1. triclinic Li₃Ni₄MnO₈ (P-1, #2): DFT-r2SCAN ΔEf -1.66 eV atom⁻¹
2. orthorhombic FeOsO₄ (Cmmm, #65): DFT-r2SCAN ΔEf -1.35 eV atom⁻¹
3. hexagonal ZnW₃N₆ (P6₃/mmc, #194): DFT-r2SCAN ΔEf -0.39 eV atom⁻¹
4. tetragonal PrCoGe (P4/nmm, #129): DFT-r2SCAN ΔEf -0.58 eV atom⁻¹
5. KCu2VSe4 (Ama2): r2SCAN+rVV10 ΔEf -0.80 eV atom⁻¹
6. KSnBi (P63mc): r2SCAN+rVV10 ΔEf -0.32 eV atom⁻¹
7. triclinic Ag₂CrF₆ (P1, #1): r2SCAN+U ΔEf -2.04 eV atom⁻¹
8. tetragonal Sm₂MoSiO₈ (I-4, #82): DFT-r2SCAN ΔEf -3.15 eV atom⁻¹
9. orthorhombic UWC₂ (Pnma, #62): DFT-PBE ΔEf -0.32 eV atom⁻¹
10. cubic La₂NiMnO₆ (Fm-3m, #225): DFT-PBE ΔEf -2.41 eV atom⁻¹
11. orthorhombic KCrVF₆ (Cmc2₁, #36): r2SCAN+U ΔEf -3.02 eV atom⁻¹
12. rhombohedral Ba₃UO₆ (R-3, #148): DFT-PBE ΔEf -3.06 eV atom⁻¹; vs lab value: Ba3UO6 (phase not stated): formation enthalpy = -3210.4 kJ/mol (298.15 K, solution calorimetry)
13. Li7Ni2Cl11 (C2/m): r2SCAN+U ΔEf -1.71 eV atom⁻¹
14. rhombohedral MnVBr₆ (R-3, #148): r2SCAN+U ΔEf -0.89 eV atom⁻¹
15. MnCr5O16 (P2/m): r2SCAN+U ΔEf -1.61 eV atom⁻¹
16. rhombohedral SnSbAs₂ (R-3m, #166): DFT-r2SCAN ΔEf 0.03 eV atom⁻¹
17. Ca2BeN2 (I4/mmm): DFT-r2SCAN ΔEf -1.15 eV atom⁻¹
18. rhombohedral Si₃BrCl₆ (R-3, #148): r2SCAN+D4 ΔEf -1.00 eV atom⁻¹
19. orthorhombic BaAg₂SnS₄ (I222, #23): r2SCAN+rVV10 ΔEf -0.93 eV atom⁻¹
20. Cs2ZnCoO4 (Cmc21): DFT-r2SCAN ΔEf -1.47 eV atom⁻¹
21. Ca3AsN (Pm-3m): DFT-r2SCAN ΔEf -1.29 eV atom⁻¹
22. Li2AgP (P63/mmc): r2SCAN+rVV10 ΔEf -0.35 eV atom⁻¹
23. monoclinic Li₃MoCl₆ (Cm, #8): DFT-r2SCAN ΔEf -1.68 eV atom⁻¹
24. Re3MnC (P3m1): DFT-r2SCAN ΔEf 0.07 eV atom⁻¹
25. Li5PrZnSb3 (R3m): r2SCAN+rVV10 ΔEf -0.73 eV atom⁻¹
26. Rb3K2Au4Cl (R-3m): DFT-r2SCAN ΔEf -0.67 eV atom⁻¹
27. cubic Hf₂ReRu₃Si₂ (Pn-3m, #224): DFT-PBE ΔEf -0.56 eV atom⁻¹
28. Chevrel-phase SnMo₆S₈: DFT-PBEsol ΔEf -0.74 eV atom⁻¹
29. monoclinic Ba₂TiOF₆ (Cc, #9): DFT-r2SCAN ΔEf -3.99 eV atom⁻¹
30. Ti2Nb5C (C2/m): r2SCAN+rVV10 ΔEf -0.24 eV atom⁻¹
31. rhombohedral MgV₃O₆ (R3, #146): DFT-r2SCAN ΔEf -2.72 eV atom⁻¹
32. hexagonal CeRu₃Si₂ (P6/mmm, #191), NSP calculation: DFT-r2SCAN ΔEf -0.69 eV atom⁻¹